DFT results

| Compound | System | Method | Remark | Result |
|---|---|---|---|---|
| amorphous In-Ga-Zn oxide (In:Ga:Zn = 4:1:1) | O atom (bonded to 3 In at 2.05 to 2.22 Å), defect-free, quenched sample 7 | r2SCAN with semicore states | such values missed their lab check; a learned potential made the glass | ¹⁷O quadrupole coupling constant (C_Q) 5.68 MHz |
| amorphous In-Ga oxide (In:Ga = 2:1) | O atom (bonded to 4 In at 2.10 to 2.48 Å), defect-free, quenched sample 5 | r2SCAN with semicore states | such values missed their lab check; a learned potential made the glass | ¹⁷O quadrupole coupling constant (C_Q) 2.52 MHz |
| a-InGaZnO (In:Ga:Zn = 1:4:1) | O atom (bonded to 2 In and 1 Ga; 3.60 Å from the defect) at interstitial H (charge -1; as a hydroxyl; nearest metals Ga at 2.4 Å, Ga at 2.5 Å, In at 2.5 Å, Ga at 3.3 Å and Ga at 3.5 Å) | DFT (r2SCAN) | such values missed their lab check; a learned potential made the glass; the structure isn't a minimum in HSE06; metals trap two of the electrons, and in HSE06 such forms are almost never as stable as charge +1; includes a lasting rearrangement of the glass | ¹⁷O quadrupole coupling constant (C_Q) 5.27 MHz; EFG tensor asymmetry 0.62 |
| amorphous ternary oxide containing gallium and zinc in a mole ratio of 1 to 1 | O atom (bonded to 1 Ga and 2 Zn at 1.79 to 1.97 Å), non-defective cell, melt-quench realization 6 | LAK on r2SCAN geometries | such values missed their lab check; a learned potential made the glass | ¹⁷O quadrupole coupling constant (C_Q) 5.50 MHz |
| a-InGaZnO (In:Ga:Zn = 1:1:2) | O atom (bonded to 1 In, 1 Ga and 2 Zn; to 1 Ga and 2 Zn without the defect; 3.62 Å from the defect) at interstitial H (charge -1; as a hydroxyl; nearest metals Zn at 2.5 Å, Zn at 2.6 Å, Ga at 2.7 Å, In at 2.9 Å and Zn at 3.0 Å) | HSE06 on r2SCAN geometries | such values missed their lab check; a learned potential made the glass; metals trap two of the electrons, and in HSE06 such forms are almost never as stable as charge +1; includes a lasting rearrangement of the glass | ¹⁷O quadrupole coupling constant (C_Q) -2.37 MHz |
| a-InGaZnO (In:Ga:Zn = 10:1:1) | O atom (bonded to 2 In and 1 Ga; 2.77 Å from the defect) at an O vacancy holding two H (charge +2; as one H on metal and a hydroxyl; the missing O was bonded to 2 In and 1 Ga; nearest metals Ga at 1.8 Å, In at 2.0 Å, In at 2.3 Å, In at 3.2 Å and In at 3.5 Å) | DFT (r2SCAN) | such values missed their lab check; a learned potential made the glass | ¹⁷O quadrupole coupling constant (C_Q) 4.84 MHz; EFG tensor asymmetry 0.33 |
| amorphous ternary oxide containing indium and gallium in a mole ratio of 1 to 1 | O atom (bonded to 2 In and 1 Ga; 3.15 Å from the defect) at an O vacancy holding one H (charge -1; as H on metal; the missing O was bonded to 3 In and 1 Ga; nearest metals Ga at 1.5 Å, In at 2.4 Å, In at 2.4 Å, In at 2.5 Å and Ga at 3.6 Å) | LAK on r2SCAN geometries | such values missed their lab check; a learned potential made the glass; it may ionize in a larger cell; metals trap two of the electrons, and in HSE06 such forms are almost never as stable as charge +1 | ¹⁷O quadrupole coupling constant (C_Q) 5.38 MHz |
| amorphous ternary oxide containing gallium and zinc in a mole ratio of 5 to 1 | O atom (bonded to 3 Ga; 2.75 Å from the defect) at an O vacancy holding two H (charge +2; as one H on metal and a hydroxyl; the missing O was bonded to 3 Ga; nearest metals Ga at 1.6 Å, Ga at 2.6 Å, Ga at 3.0 Å, Ga at 3.3 Å and Ga at 3.3 Å) | DFT (r2SCAN) | such values missed their lab check; a learned potential made the glass | ¹⁷O quadrupole coupling constant (C_Q) 6.23 MHz; EFG tensor asymmetry 0.26 |
| amorphous Ga-Zn oxide (Ga:Zn = 1:5) | O atom (bonded to 4 Zn; 3.39 Å from the defect) at interstitial H (charge -1; as a hydroxyl; nearest metals Zn at 2.3 Å, Zn at 2.4 Å, Zn at 2.6 Å, Ga at 2.6 Å and Zn at 2.6 Å) | LAK on r2SCAN geometries | such values missed their lab check; a learned potential made the glass; metals trap two of the electrons, and in HSE06 such forms are almost never as stable as charge +1; includes a lasting rearrangement of the glass | ¹⁷O quadrupole coupling constant (C_Q) 2.00 MHz |
| In₂O₃ in the amorphous phase | O atom (bonded to 4 In; 2.59 Å from the defect) at an O vacancy (charge 0; the missing O was bonded to 4 In; nearest metals In at 1.7 Å, In at 2.0 Å, In at 2.3 Å, In at 2.7 Å and In at 3.4 Å) | LAK on r2SCAN geometries | such values missed their lab check; a learned potential made the glass | ¹⁷O quadrupole coupling constant (C_Q) 3.84 MHz |
| Ga₂O₃ in the amorphous phase | O atom (bonded to 4 Ga; 3.84 Å from the defect) at an O vacancy (charge +2; the missing O was bonded to 3 Ga; nearest metals Ga at 1.6 Å, Ga at 2.1 Å, Ga at 2.2 Å, Ga at 3.1 Å and Ga at 3.3 Å) | LAK on r2SCAN geometries | such values missed their lab check; a learned potential made the glass; includes a lasting rearrangement of the glass; the sign means little, as η is near 1 | ¹⁷O quadrupole coupling constant (C_Q) -3.06 MHz |
| a-InGaZnO (In:Ga:Zn = 2:3:1) | O atom (bonded to 2 Ga; to 3 Ga without the defect; 1.53 Å from the defect) at interstitial H (charge +1; as a hydroxyl; nearest metals Ga at 2.3 Å, Ga at 2.5 Å, Ga at 2.5 Å, Ga at 2.9 Å and Zn at 3.0 Å) | LAK on r2SCAN geometries | such values missed their lab check; a learned potential made the glass; includes a lasting rearrangement of the glass | ¹⁷O quadrupole coupling constant (C_Q) -4.27 MHz |